r²SCAN run on Ge₆Si₅C [Pm, No. 6], neutral vacancy on the silicon sublattice (V_Si) (site 1 of 5), supercell of 72 atoms finished: largest atomic shift in the host crystal = 1.707 Å
PBEsol run on Ba₃Ge₄ [Cmmm, No. 65], neutral vacancy on the germanium sublattice (V_Ge) (site 1 of 4), supercell of 28 atoms finished: largest atomic shift in the host crystal = 0.194 Å